First-principles data

wurtzite zinc oxide, N substituting for O (NO), net spin 2 μB at charge +3 and 1 μB at charge +2
functional: DD-r2SCAN
remark: one charge is never the lowest (negative U); such values missed their lab check
vertical photoluminescence energy for electron capture at charge +3: 0.62 eV
optical ionization energy (vertical) for electron detrapping from charge +2: 3.33 eV
optical ionization energy (vertical) for hole detrapping from charge +3: 2.73 eV